Within PBEsol, AcLi2NaP2 in P-3m1 (under biaxial strain of -1.5% in the (0001) plane) (remark: doubtful) is found to have a static dielectric constant κ of 24.7.
GaCsH2 in Cmcm was studied in PBEsol (remark: doubtful), where its static dielectric constant κ equals 10.6.
Mg2SrSi2O7 in Imm2 was studied in PBEsol, where its static dielectric constant κ equals 15.7.
Within PBEsol, lead hexafluorozirconate in Fm-3m is found to have a static dielectric constant κ of 9.1.
Within r2SCAN, CdZn3S2Se2 in R3m (remark: doubtful) is found to have a static dielectric constant κ of 9.4.
Within PBEsol, Al3AgSb2Te2 in P-4m2 (remark: doubtful) is found to have a static dielectric constant κ of 12.4.
PdCaF6 in Fm-3m was studied in r2SCAN, where its static dielectric constant κ equals 4.4.
Within PBEsol, β-tellurium(VI) oxide (under biaxial strain of +1.6% in the (10-10) plane) (remark: doubtful) is found to have a static dielectric constant κ of 15.3.
MgCa2O3 in Immm was studied in PBEsol (remark: doubtful: two programs disagree under PBEsol), where its static dielectric constant κ equals 43.6.
Within r2SCAN, Cd2Mg4TeSe5 in P1 (+1% uniaxial deformation along [001]) is found to have a static dielectric constant κ of 7.8.
B2PAs in I-42d (uniaxial strain ∥ [110]: -4.5%, transverse dimensions constant) was studied in r²SCAN+D3(BJ) (remark: doubtful), where its static dielectric constant κ equals 9.2.
Within PBEsol, Al2LiNaTe4 in I-4 is found to have a static dielectric constant κ of 8.5.
InAl4As4Sb in I-4m2 was studied in PBEsol (remark: doubtful), where its static dielectric constant κ equals 13.1.
LiNbO3-type zinc metatitanate in R3c (under biaxial strain of -1.5% in the (0001) plane) was studied in PBEsol, where its static dielectric constant κ equals 33.4. Experimentally, unstrained ZnTiO3 (R-3) has a static permittivity of 19 (ceramic, at 10 GHz).
Within r²SCAN+D4, Li2TlSbO4 in I-42m (on the lattice of Li2TlAsO4) is found to have a static dielectric constant κ of 13.8.
Within r²SCAN+D3(BJ), silicon dioxide in I-42d (+2% uniaxial deformation along [110]) is found to have a static dielectric constant κ of 3.8. As measured, unstrained SiO2 (amorphous, silica glass) has a static permittivity of 3.8 (298 K).
Cd2Rb2OSe2 in C2/m was studied in r2SCAN, where its static dielectric constant κ equals 10.6.
Within r²SCAN+D3(BJ), scheelite-type scandium orthovanadate is found to have a static dielectric constant κ of 21.2.
Within PBEsol, CaBa3Te4 in Cmmm (under biaxial strain of -1% in the (001) plane) is found to have a static dielectric constant κ of 13.6.
hexagonal GaInO3 (-1.5% uniaxial deformation along [11-20]) was studied in r²SCAN+D4, where its static dielectric constant κ equals 11.5.
CdSe in R3m was studied in r2SCAN (remark: doubtful), where its static dielectric constant κ equals 10.0. Experiment gives CdSe (P63mc) a static permittivity of 10.2 (300 K, for longitudinal acoustic mode).
Within LDA, zinc-blende beryllium selenide (under biaxial strain of -0.5% in the (001) plane) is found to have a static dielectric constant κ of 7.6.
Within PBEsol, Ga2Al3As3Sb2 in Imm2 (remark: doubtful) is found to have a static dielectric constant κ of 14.5.
aluminium tantalate in F-43m was studied in r²SCAN+D3(BJ)-ATM, where its static dielectric constant κ equals 3.5.